Computed values

rVV10 gives Br substituting for S (site 1 of 7) in Mo2V2S7Se (P1) (1 in 14) a substitution energy of -0.14 eV.
r2SCAN-L gives a neutral Ag vacancy defect (next to 6 Ag and 6 Al) in Ag5Al7 (#10) (24-atom cell) a density of states within about 0.4 eV of the Fermi level of 0.359 states/eV per atom.
GGA-PBEsol predicts that a (010) slab of MoPt2Si2Ge (#26) (9.3 Å film) has a surface energy of 2.71 J/m².
GGA-PBEsol predicts that a (110) slab of SrZrPt2 (#123) (9.6 Å film) has a density of states within about 0.2 eV of the Fermi level of 0.612 states/eV per atom.
HSEsol predicts that Mg substituting for In in ScZr9In2 (P4/mmm) (1 in 8) has a density of states within about 0.4 eV of the Fermi level of 0.838 states/eV per atom.
HSE gives MgCN2 (#166) (remark: doubtful: it includes the strain energy of another functional's geometry) a formation energy of -0.68 eV per atom. As measured, it has a formation enthalpy of -61 kcal/mol, or -0.661 eV/atom (298 K).
r²SCAN gives Bi substituting for Y in CsYZnTe3 (Cmcm) (1 in 6) a theoretical widest gap near the Fermi level of 1.843 eV and a theoretical gap between filled and empty levels of 1.843 eV.
AM05 gives P on the N site (4-fold site) in Li4Ca3Si2N6 (#12) (1 in 12) a theoretical widest gap near the Fermi level of 2.062 eV and a theoretical gap between filled and empty levels of 2.062 eV.
PET-OMat-S (machine-learned potential) gives Co4IrPtCu4Al6 (#42) a volume of 12.5 Å³ per atom.
r2SCAN+SOC predicts that Zn2Ga2Al3 (#12) has a density of states within about 0.2 eV of the Fermi level of 0.351 states/eV per atom.
r2SCAN+SOC gives a (110) slab of Ru2AuAl3 (#123) (6.5 Å film) (remark: doubtful: it includes the strain energy of another functional's geometry) a surface energy of 1.87 J/m².
GGA-PBEsol predicts that a (10-10) slab of CoNiAs (#189) (15.6 Å film) has a density of states within about 0.2 eV of the Fermi level of 0.865 states/eV per atom.